Simulation summary

- Ge-capped Si(001)-(2×1) surface, otherwise clean, reaction SbH* → Sb* + H* (decomposition of an adsorbed fragment; the group's H moves to a surface Ge atom that is two bonds from its site) bridging the two atoms of one dimer (Ge and Ge), 2.36 nm² cell: r²SCAN+rVV10 change in the cell's outward dipole (at the transition state, from the surface before the step) -0.11 e Å, Hirshfeld charge of the reacting Ge atom (at the transition state) 0.02 e, Hirshfeld charge of the reacting Sb atom (at the transition state) 0.04 e, Hirshfeld charge of the reacting H atom (at the transition state) -0.07 e